amorphous InGaZnO4 of low density (5.24 g/cm³), O atom (bonded to 2 In, 1 Ga and 1 Zn; 2.76 Å from the defect) at an O vacancy (charge +2; the missing O was bonded to 1 In, 1 Ga and 2 Zn; nearest metals In at 2.3 Å, Zn at 2.4 Å, Zn at 2.5 Å, Ga at 2.8 Å and Zn at 3.4 Å) by LAK on r2SCAN geometries (remark: such values missed their lab check; a learned potential made the glass) -> C_Q (e²qQ/h) of ¹⁷O -2.77 MHz
amorphous In-Ga-Zn oxide (In:Ga:Zn = 1:3:2), O atom (bonded to 2 In and 1 Ga; to 3 In and 1 Ga without the defect; 3.88 Å from the defect) at interstitial H (charge -1; as a hydroxyl; nearest metals Zn at 2.4 Å, Zn at 2.5 Å, Ga at 2.5 Å, Zn at 2.8 Å and In at 3.1 Å) by DFT (r2SCAN) (remark: such values missed their lab check; a learned potential made the glass; metals trap two of the electrons, and in HSE06 such forms are almost never as stable as charge +1; includes a lasting rearrangement of the glass) -> C_Q (e²qQ/h) of ¹⁷O 2.79 MHz, asymmetry parameter η of the electric field gradient tensor 0.48